Simulation summary

r2SCAN+rVV10 predicts that ZrCp(NMe2)3 adsorbed on Si(100)-(2×1), with one F on each dimer atom (coverage 0.85 per nm², intact) (remark: at best metastable, as a reacted form is lower in r2SCAN+rVV10) has a shortest bond from adsorbate Zr to surface F of 2.29 Å, a shortest bond from adsorbate N to surface Si of 1.86 Å, a largest change in Zr-N bond length on adsorption of 0.329 Å, a largest change in Zr-C bond length on adsorption of -0.045 Å and a largest change in C-N bond length on adsorption of 0.039 Å.